Simulation summary

Formula; Symmetry; Method; Remark; Formation energy [eV/atom]
InGaSb2; Cmmm; mBEEF; doubtful: it includes the strain energy of another functional's geometry; 0.15
ScRuCuSn; F-43m; r2SCAN; -; -0.35